Simulation summary

amorphous multicomponent oxide with In, Ga and Zn cations in a mole ratio of 2:1:3, O atom (bonded to 1 Ga and 2 Zn; 2.83 Å from the defect) at an O vacancy holding one H (charge -1; as H on metal; the missing O was bonded to 1 Ga and 3 Zn; nearest metals Ga at 1.8 Å, Zn at 1.9 Å, Zn at 2.5 Å, Zn at 2.9 Å and Zn at 3.3 Å) by HSE06 on r²SCAN geometries (remark: such values missed their lab check; a learned potential made the glass; it may ionize in a larger cell; metals trap two of the electrons, and in HSE06 such forms are almost never as stable as charge +1) -> ¹⁷O NMR quadrupolar coupling parameter C_Q 4.06 MHz
amorphous In-Ga oxide (In:Ga = 1:2), O atom (bonded to 2 In and 1 Ga; 3.34 Å from the defect) at an O vacancy (charge +2; the missing O was bonded to 3 Ga; nearest metals Ga at 1.9 Å, Ga at 2.2 Å, Ga at 2.6 Å, In at 2.8 Å and Ga at 3.1 Å) by LAK on r²SCAN geometries (remark: such values missed their lab check; a learned potential made the glass; includes a lasting rearrangement of the glass) -> ¹⁷O NMR quadrupolar coupling parameter C_Q 4.19 MHz
amorphous oxide of In and Ga in the atomic ratio 3:1, O atom (bonded to 2 In and 1 Ga at 1.82 to 2.17 Å) (the lower in coupling of 2 such), defect-free, quenched sample 6 by DFT (r2SCAN) (remark: such values missed their lab check; a learned potential made the glass) -> ¹⁷O NMR quadrupolar coupling parameter C_Q 4.47 MHz, asymmetry ηQ of the quadrupole coupling tensor 0.73
amorphous oxide of In and Zn in the atomic ratio 1:1, O atom (bonded to 2 In and 2 Zn; 3.74 Å from the defect) at interstitial H (charge -1; as a hydroxyl; nearest metals In at 2.5 Å, In at 2.7 Å, In at 2.8 Å, In at 2.8 Å and In at 3.1 Å) by DFT (r2SCAN) (remark: such values missed their lab check; a learned potential made the glass; it may ionize in a larger cell; metals trap two of the electrons, and in HSE06 such forms are almost never as stable as charge +1) -> ¹⁷O NMR quadrupolar coupling parameter C_Q 2.59 MHz, asymmetry ηQ of the quadrupole coupling tensor 0.47
amorphous oxide of In and Zn in the atomic ratio 1:2, O atom (bonded to 2 In and 2 Zn; 3.89 Å from the defect) at interstitial H (charge -1; as a hydroxyl; nearest metals In at 2.5 Å, In at 2.6 Å, In at 2.8 Å, In at 2.9 Å and In at 3.3 Å) by HSE06 on r²SCAN geometries (remark: such values missed their lab check; a learned potential made the glass; metals trap two of the electrons, and in HSE06 such forms are almost never as stable as charge +1; includes a lasting rearrangement of the glass; the sign means little, as η is near 1) -> ¹⁷O NMR quadrupolar coupling parameter C_Q -1.24 MHz
amorphous oxide of Ga and Zn in the atomic ratio 5:1, O atom (bonded to 3 Ga; 3.02 Å from the defect) at interstitial H (charge -1; as a hydroxyl; nearest metals Ga at 2.4 Å, Ga at 2.6 Å, Zn at 2.7 Å, Ga at 3.0 Å and Ga at 3.2 Å) by DFT (r2SCAN) (remark: such values missed their lab check; a learned potential made the glass; metals trap two of the electrons; includes a lasting rearrangement of the glass) -> ¹⁷O NMR quadrupolar coupling parameter C_Q 3.48 MHz, asymmetry ηQ of the quadrupole coupling tensor 0.79
amorphous In-Ga oxide (In:Ga = 1:5), O atom (bonded to 1 In and 2 Ga at 1.81 to 2.09 Å), defect-free, quenched sample 4 by HSE06 on r²SCAN geometries (remark: such values missed their lab check; a learned potential made the glass) -> ¹⁷O NMR quadrupolar coupling parameter C_Q 6.65 MHz
amorphous In-Ga-Zn oxide (In:Ga:Zn = 2:3:1), O atom (bonded to 1 In, 1 Ga and 1 Zn; 3.54 Å from the defect) at interstitial H (charge -1; as a hydroxyl; nearest metals Zn at 2.4 Å, Ga at 2.6 Å, In at 2.7 Å, In at 2.8 Å and Ga at 3.0 Å) by DFT (r2SCAN) (remark: such values missed their lab check; a learned potential made the glass; it may ionize in a larger cell; metals trap two of the electrons, and in HSE06 such forms are almost never as stable as charge +1) -> ¹⁷O NMR quadrupolar coupling parameter C_Q 3.78 MHz, asymmetry ηQ of the quadrupole coupling tensor 0.87
amorphous oxide of In and Ga in the atomic ratio 2:1, O atom (bonded to 2 In and 1 Ga; 3.94 Å from the defect) at an O vacancy holding one H (charge +1; as H on metal; the missing O was bonded to 4 In; nearest metals In at 2.1 Å, In at 2.1 Å, In at 2.4 Å, In at 2.5 Å and Ga at 3.4 Å) by LAK on r²SCAN geometries (remark: such values missed their lab check; a learned potential made the glass) -> ¹⁷O NMR quadrupolar coupling parameter C_Q 4.93 MHz
amorphous multicomponent oxide with In, Ga and Zn cations in a mole ratio of 3:2:1, O atom (bonded to 2 In and 1 Ga at 1.84 to 2.16 Å), defect-free, quenched sample 7 by DFT (r2SCAN) (remark: such values missed their lab check; a learned potential made the glass) -> ¹⁷O NMR quadrupolar coupling parameter C_Q 2.55 MHz, asymmetry ηQ of the quadrupole coupling tensor 0.28
amorphous oxide of In and Ga in the atomic ratio 1:1, O atom (bonded to 1 In and 2 Ga; 2.49 Å from the defect) at an O vacancy holding one H (charge -1; as H on metal; the missing O was bonded to 1 In and 3 Ga; nearest metals In at 1.5 Å, Ga at 1.7 Å, Ga at 2.1 Å, Ga at 2.7 Å and Ga at 3.0 Å) by LAK on r²SCAN geometries (remark: such values missed their lab check; a learned potential made the glass; metals trap two of the electrons, and in HSE06 such forms are almost never as stable as charge +1; includes a lasting rearrangement of the glass) -> ¹⁷O NMR quadrupolar coupling parameter C_Q 6.08 MHz
amorphous Ga-Zn oxide (Ga:Zn = 1:1), O atom (bonded to 1 Ga and 3 Zn at 1.88 to 2.19 Å), defect-free, quenched sample 4 by DFT (r2SCAN) (remark: such values missed their lab check; a learned potential made the glass) -> ¹⁷O NMR quadrupolar coupling parameter C_Q -3.26 MHz, asymmetry ηQ of the quadrupole coupling tensor 0.49
amorphous oxide of Ga and Zn in the atomic ratio 1:2, O atom (bonded to 1 Ga and 2 Zn; 3.60 Å from the defect) at an O vacancy holding two H (charge +2; as one H on metal and a hydroxyl; the missing O was bonded to 2 Ga and 1 Zn; nearest metals Ga at 1.9 Å, Ga at 1.9 Å, Ga at 2.9 Å, Zn at 3.0 Å and Zn at 3.3 Å) by LAK on r²SCAN geometries (remark: such values missed their lab check; a learned potential made the glass) -> ¹⁷O NMR quadrupolar coupling parameter C_Q 4.21 MHz
InGaZnO4 quenched into the amorphous state at 3 K ps⁻¹, O atom (bonded to 1 In and 2 Ga; 2.75 Å from the defect) at interstitial H (charge -1; as a hydroxyl; nearest metals Ga at 2.3 Å, Zn at 2.4 Å, Zn at 2.5 Å, Zn at 2.6 Å and In at 2.6 Å) by DFT (r2SCAN) (remark: such values missed their lab check; a learned potential made the glass; it may ionize in a larger cell; metals trap two of the electrons, and in HSE06 such forms are almost never as stable as charge +1) -> ¹⁷O NMR quadrupolar coupling parameter C_Q 5.28 MHz, asymmetry ηQ of the quadrupole coupling tensor 0.59
amorphous In2O3, O atom (bonded to 3 In; to 4 In without the defect; 2.52 Å from the defect) at an O vacancy (charge +2; the missing O was bonded to 3 In; nearest metals In at 2.1 Å, In at 2.2 Å, In at 2.5 Å, In at 3.4 Å and In at 3.8 Å) by LAK on r²SCAN geometries (remark: such values missed their lab check; a learned potential made the glass) -> ¹⁷O NMR quadrupolar coupling parameter C_Q 3.89 MHz
amorphous oxide of Ga and Zn in the atomic ratio 2:1, O atom (bonded to 3 Ga; 3.71 Å from the defect) at interstitial H (charge +1; as a hydroxyl; nearest metals Ga at 2.4 Å, Zn at 2.5 Å, Ga at 2.5 Å, Ga at 2.6 Å and Zn at 3.3 Å) by LAK on r²SCAN geometries (remark: such values missed their lab check; a learned potential made the glass) -> ¹⁷O NMR quadrupolar coupling parameter C_Q 5.35 MHz
amorphous multicomponent oxide with In, Ga and Zn cations in a mole ratio of 1:3:2, O atom (bonded to 2 Ga and 2 Zn; 3.05 Å from the defect) at an O vacancy (charge 0; the missing O was bonded to 2 Ga and 1 Zn; nearest metals Ga at 1.5 Å, Ga at 1.6 Å, Zn at 1.9 Å, Ga at 3.5 Å and Zn at 3.5 Å) by LAK on r²SCAN geometries (remark: such values missed their lab check; a learned potential made the glass) -> ¹⁷O NMR quadrupolar coupling parameter C_Q -2.80 MHz
amorphous oxide of In and Zn in the atomic ratio 1:5, O atom (bonded to 4 Zn; 3.39 Å from the defect) at an O vacancy holding one H (charge +1; as H on metal; the missing O was bonded to 4 Zn; nearest metals Zn at 1.9 Å, Zn at 1.9 Å, Zn at 2.1 Å, Zn at 2.6 Å and Zn at 3.2 Å) by DFT (r2SCAN) (remark: such values missed their lab check; a learned potential made the glass) -> ¹⁷O NMR quadrupolar coupling parameter C_Q -2.34 MHz, asymmetry ηQ of the quadrupole coupling tensor 0.79
amorphous In-Ga-Zn oxide (In:Ga:Zn = 1:3:6), O atom (bonded to 4 Zn at 1.91 to 1.98 Å), defect-free, quenched sample 8 by HSE06 on r²SCAN geometries (remark: such values missed their lab check; a learned potential made the glass) -> ¹⁷O NMR quadrupolar coupling parameter C_Q 1.30 MHz
amorphous multicomponent oxide with In, Ga and Zn cations in a mole ratio of 1:1:2, O atom (neighbours Ga at 1.81 Å (which has 4 O), Ga at 1.99 Å (4 O), In at 2.13 Å (4 O); 2.36 Å from the defect) at an O vacancy with one H 2.2 Å away (charge -1; as H on metal; the missing O was bonded to 2 Ga and 1 Zn; the metals nearest to the vacant site are Ga at 1.6 Å, Zn at 1.7 Å, Ga at 2.7 Å, Zn at 3.1 Å and Zn at 3.2 Å) by HSE06 on r²SCAN geometries (remark: such values missed their lab check; a learned potential made the glass; metals trap two of the electrons, and in HSE06 such forms are almost never as stable as charge +1; includes a lasting rearrangement of the glass) -> ¹⁷O NMR quadrupolar coupling parameter C_Q 4.96 MHz, asymmetry ηQ of the quadrupole coupling tensor 0.40
amorphous multicomponent oxide with In, Ga and Zn cations in a mole ratio of 2:1:2, O atom (bonded to 2 In and 1 Ga; 3.25 Å from the defect) at interstitial H (charge -1; as a hydroxyl; nearest metals In at 2.6 Å, In at 2.7 Å, Ga at 2.7 Å, In at 2.8 Å and In at 3.0 Å) by LAK on r²SCAN geometries (remark: such values missed their lab check; a learned potential made the glass; it may ionize in a larger cell; metals trap two of the electrons, and in HSE06 such forms are almost never as stable as charge +1; includes a lasting rearrangement of the glass) -> ¹⁷O NMR quadrupolar coupling parameter C_Q -4.10 MHz
amorphous In-Ga-Zn oxide (In:Ga:Zn = 1:4:1), O atom (bonded to 3 Ga at 1.84 to 2.04 Å), defect-free, quenched sample 3 by HSE06 on r²SCAN geometries (remark: such values missed their lab check; a learned potential made the glass) -> ¹⁷O NMR quadrupolar coupling parameter C_Q 4.66 MHz
amorphous multicomponent oxide with In, Ga and Zn cations in a mole ratio of 10:1:1, O atom (bonded to 3 In and 1 Ga; 2.74 Å from the defect) at an O vacancy holding two H (charge +2; as one H on metal and a hydroxyl; the missing O was bonded to 2 Ga and 1 Zn; nearest metals Ga at 1.8 Å, Zn at 1.9 Å, Ga at 2.8 Å, Ga at 3.2 Å and In at 3.5 Å) by DFT (r2SCAN) (remark: such values missed their lab check; a learned potential made the glass) -> ¹⁷O NMR quadrupolar coupling parameter C_Q -2.69 MHz, asymmetry ηQ of the quadrupole coupling tensor 0.44
amorphous In-Ga-Zn oxide (In:Ga:Zn = 3:1:2), O atom (bonded to 4 In; 2.69 Å from the defect) at interstitial H (charge -1; as H on metal; nearest metals Zn at 1.7 Å, In at 1.9 Å, In at 2.2 Å, In at 2.8 Å and In at 3.2 Å) by LAK on r²SCAN geometries (remark: such values missed their lab check; a learned potential made the glass; usually not the lowest form at this charge) -> ¹⁷O NMR quadrupolar coupling parameter C_Q 3.37 MHz
amorphous multicomponent oxide with In, Ga and Zn cations in a mole ratio of 2:1:1, O atom (bonded to 1 In, 1 Ga and 1 Zn; to 2 In, 1 Ga and 1 Zn without the defect; 2.62 Å from the defect) at an O vacancy with one H 3.7 Å away (charge -1; as H on metal; the missing O was bonded to 1 In, 1 Ga and 1 Zn; the metals nearest to the vacant site are In at 2.2 Å, In at 2.6 Å, Ga at 3.3 Å, Zn at 3.6 Å and Ga at 3.8 Å) by DFT (r2SCAN) (remark: such values missed their lab check; a learned potential made the glass; it may ionize in a larger cell; metals trap two of the electrons, and in HSE06 such forms are almost never as stable as charge +1; includes a lasting rearrangement of the glass) -> ¹⁷O NMR quadrupolar coupling parameter C_Q 6.20 MHz, asymmetry ηQ of the quadrupole coupling tensor 0.42
amorphous oxide of In and Zn in the atomic ratio 5:1, O atom (bonded to 4 In; 2.95 Å from the defect) at an O vacancy holding one H (charge +1; as H on metal; the missing O was bonded to 3 In; nearest metals In at 2.0 Å, In at 2.3 Å, In at 2.3 Å, Zn at 3.0 Å and In at 3.4 Å) by LAK on r²SCAN geometries (remark: such values missed their lab check; a learned potential made the glass) -> ¹⁷O NMR quadrupolar coupling parameter C_Q -2.15 MHz
amorphous oxide of In and Zn in the atomic ratio 2:1, O atom (bonded to 2 In and 2 Zn; 3.57 Å from the defect) at interstitial H (charge +1; as a hydroxyl; nearest metals In at 2.5 Å, In at 2.6 Å, Zn at 2.7 Å, In at 2.8 Å and Zn at 2.9 Å) by DFT (r2SCAN) (remark: such values missed their lab check; a learned potential made the glass) -> ¹⁷O NMR quadrupolar coupling parameter C_Q -1.53 MHz, asymmetry ηQ of the quadrupole coupling tensor 0.73
amorphous oxide of Ga and Zn in the atomic ratio 1:5, O atom (bonded to 1 Ga and 3 Zn; to 1 Ga and 2 Zn without the defect; 3.01 Å from the defect) at an O vacancy holding one H (charge -1; as H on metal; the missing O was bonded to 1 Ga and 2 Zn; nearest metals Ga at 1.5 Å, Zn at 1.5 Å, Zn at 1.9 Å, Zn at 3.1 Å and Zn at 3.2 Å) by HSE06 on r²SCAN geometries (remark: such values missed their lab check; a learned potential made the glass; it may ionize in a larger cell; metals trap two of the electrons, and in HSE06 such forms are almost never as stable as charge +1) -> ¹⁷O NMR quadrupolar coupling parameter C_Q 2.69 MHz
amorphous Ga2O3, O atom (neighbours Ga at 1.86 Å (which has 5 O), Ga at 1.88 Å (4 O), Ga at 2.01 Å (4 O); 2.1 Å from the defect) at an O vacancy (charge +2; the missing O was bonded to 3 Ga; nearest metals Ga at 1.9 Å, Ga at 2.2 Å, Ga at 2.9 Å, Ga at 3.0 Å and Ga at 3.2 Å) by HSE06 on r²SCAN geometries (remark: such values missed their lab check; a learned potential made the glass; includes a lasting rearrangement of the glass) -> ¹⁷O NMR quadrupolar coupling parameter C_Q 5.33 MHz, asymmetry ηQ of the quadrupole coupling tensor 0.41
amorphous multicomponent oxide with In, Ga and Zn cations in a mole ratio of 4:1:1, O atom (bonded to 2 In and 1 Ga; 3.76 Å from the defect) at an O vacancy holding two H (charge 0; as two H on metals; the missing O was bonded to 3 In and 1 Zn; nearest metals In at 2.2 Å, Zn at 2.2 Å, In at 2.3 Å, In at 2.5 Å and Ga at 3.2 Å) by DFT (r2SCAN) (remark: such values missed their lab check; a learned potential made the glass) -> ¹⁷O NMR quadrupolar coupling parameter C_Q 5.29 MHz, asymmetry ηQ of the quadrupole coupling tensor 0.56
amorphous oxide of In and Zn in the atomic ratio 1:3, O atom (bonded to 2 In and 2 Zn; 3.67 Å from the defect) at interstitial H (charge +1; as a hydroxyl; nearest metals Zn at 2.4 Å, Zn at 2.5 Å, In at 2.6 Å, In at 2.7 Å and In at 2.7 Å) by LAK on r²SCAN geometries (remark: such values missed their lab check; a learned potential made the glass) -> ¹⁷O NMR quadrupolar coupling parameter C_Q -2.67 MHz
amorphous multicomponent oxide with In, Ga and Zn cations in a mole ratio of 1:2:1, O atom (bonded to 3 Ga at 1.87 to 1.89 Å), defect-free, quenched sample 6 by DFT (r2SCAN) (remark: such values missed their lab check; a learned potential made the glass) -> ¹⁷O NMR quadrupolar coupling parameter C_Q 6.32 MHz, asymmetry ηQ of the quadrupole coupling tensor 0.18